barium strontium titanium oxide BaSr2Ti3O9 (No. 164) by DFT (LDA) => mass per unit volume 5.652 g/cm^3, nearest-neighbor distance averaged over all atoms 2.099 Å, unit cell dimension a 5.501 Å, c 6.729 Å, average bond length from Ba to its 12 closest atoms 2.764 Å, average bond length from Sr to its 12 closest atoms 2.742 Å
indium aluminum gallium nitride In3Al2GaN6 (No. 8), (010)-oriented surface, 5.0 Å slab by PBE+D3 => electron affinity 4.4 eV
InGaPAs (No. 160), neutral vacancy on the indium sublattice, 28-atom cell, chemical potentials of the pure elements by DFT-PBEsol => defect formation energy 2.5 eV
aluminum gallium arsenide AlGa2As3 (No. 119), neutral aluminum-on-gallium antisite defect, 54-atom cell, chemical potentials of the pure elements by SevenNet-l3i5 (machine-learned potential) => defect formation energy -0.3 eV